{"compound": "ordered In0.25Ga0.75P", "space_group": "R3m", "system": "biaxial ε∥ = -1.5%, (0001) plane", "method": "GFN1-xTB (tight binding)", "energy relative to the unstrained cell [meV/atom]": 4.901, "mean in-plane stress, positive in tension [GPa]": -2.314}